DFT results

| Formula | Case | Functional | Remark | Energy relative to the polar Pca21 phase [meV per formula unit] |
|---|---|---|---|---|
| P42/nmc tetragonal Hf0.5Zr0.5O2, Cd on 9.38% of cation sites, compensating O vacancies on 4.69% of O sites | zero pressure, one Zr15Hf14Cd3O61 SQS | GGA-PBEsol | the same calculation in r2SCAN+rVV10 missed its lab check; the polar phase is strongly distorted; a more distorted form of the stress-free polar phase is lower; the tetragonal cell is distorted, and is tetragonal only on average | -49.5 |
| yttrium-doped ZrO2, monoclinic P21/c polymorph, 6.25% cation-site substitution, 1.56% of O sites vacant as compensation | zero pressure, one Zr30Y2O63 SQS | r2SCAN+rVV10 | not checked against measurements | -25.3 |
| erbium-doped ZrO2, antipolar orthorhombic phase (Pbca), 6.25% of cation sites doped, 1.56% of oxygen sites vacant as compensation | zero pressure, one Zr30Er2O63 SQS | GGA-PBEsol | not checked against measurements | -6.9 |
| Hf0.5Zr0.5O2:La,Ce (P21/c monoclinic), La on 12.5% and Ce on 6.25% of cation sites, compensating vacancies on 3.12% of O sites | zero pressure, one Hf13Zr13La4Ce2O62 SQS | HSE06 on r2SCAN+rVV10 geometries | not checked against measurements; the polar phase is strongly distorted | 15.5 |
| antipolar orthorhombic (Pbca) HfO2 with La on 6.25% of the cation sites, Y on 6.25% of the cation sites and compensating vacancies on 3.12% of the O sites | stress-free, one quasi-random Hf28La2Y2O62 cell | r2SCAN+rVV10 | not checked against measurements | -5.4 |
| Al/Ta co-doped tetragonal ZrO2 (P42/nmc) with 3.12% Al and 3.12% Ta on the cation sites | zero pressure, one Zr30AlTaO64 SQS | GGA-PBEsol | the same calculation in r2SCAN+rVV10 missed its lab check | 14.3 |
| antipolar orthorhombic (Pbca) Hf0.5Zr0.5O2 with Te on 6.25% of the cation sites | stress-free, one quasi-random Hf15Zr15Te2O64 cell | DFT-LDA | not checked against measurements | -7.8 |
| La/Nb co-substituted Hf0.5Zr0.5O2 (monoclinic, P21/c) with cation fractions of 12.5% and 12.5%, respectively | zero pressure, one Hf12Zr12La4Nb4O64 SQS | HSE06 on r2SCAN+rVV10 geometries | not checked against measurements | -21.0 |
| antipolar Pbca phase of ZrO2 with In and Ta substituted on 3.12% and 3.12% of the cation sites, respectively | zero pressure, one Zr30InTaO64 SQS | r2SCAN+rVV10 | not checked against measurements | -14.4 |
| Ti-substituted ZrO2 (monoclinic, P21/c) with a Ti cation fraction of 6.25% | zero pressure, one Zr30Ti2O64 SQS | HSE06 on r2SCAN+rVV10 geometries | not checked against measurements | -64.2 |
| Al/Ta co-substituted Hf0.5Zr0.5O2 (monoclinic, P21/c) with cation fractions of 12.5% and 12.5%, respectively | zero pressure, one Hf12Zr12Al4Ta4O64 SQS | DFT-LDA | not checked against measurements | -55.4 |
| yttrium-doped HfO2, antipolar orthorhombic phase (Pbca), 6.25% of cation sites doped, 1.56% of oxygen sites vacant as compensation | zero pressure, one Hf30Y2O63 SQS | DFT-LDA | not checked against measurements | -9.9 |